Calculated properties

With r2SCAN, we obtain for MoTi4C5 (space group I4/m) a formation energy of -0.89 eV per atom.

Calculations on trigonal Cr$_{2}$SiMoC$_{4}$ (space group P3m1) with PBEsol yield a volume of 11.0 Å³ per atom.

Calculations on Cu3N (space group Pm-3m) (+3% uniaxial strain along [111], other dimensions held) with HSE06 yield a calculated band gap of 1.03 eV. In the lab, unstrained Cu3N (anti-ReO3, Pm-3m) shows an optical gap of 1.92 eV (UV-vis absorption).

Calculations on trigonal Cd$_{3}$Zn$_{3}$S$_{2}$Te$_{4}$ (space group P3m1) (under +1.12% shear between [1$\bar{1}$00] and [0001]) with optB88-vdW yield a calculated band gap of 0.00 eV.

Calculations on tetragonal KSrZr$_{2}$O$_{6}$ (space group P4/mmm) with PBEsol yield a lowest optical phonon at the zone centre (negative if imaginary) of -50.70 cm⁻¹.

With r2SCAN+rVV10, we obtain for h-BN (space group P63/mmc) (+2.4% biaxial strain in the (0001) plane) a lattice constant a of 2.562 Å, a lattice constant c of 6.453 Å, a density of 2.246 g/cm³, a mean distance to the nearest neighbour of 1.479 Å, a shortest distance from N to its first shell of neighbours of 1.479 Å and a longest distance from N to its first shell of neighbours of 1.479 Å. When unstrained BN (hexagonal, P63/mmc) is measured, the density is 2.2 g/cm³. When unstrained BN (hexagonal, h-BN, P63/mmc) is measured, a = 2.507 Å (297 K).

Calculations on tetragonal V$_{2}$Se (space group P4/nmm) with rVV10 yield a calculated band gap of 0.00 eV.

With r2SCAN+rVV10, we obtain for rhombohedral Ta$_{2}$Mn$_{3}$Si (space group R$\bar{3}$m) a formation energy of -0.39 eV per atom.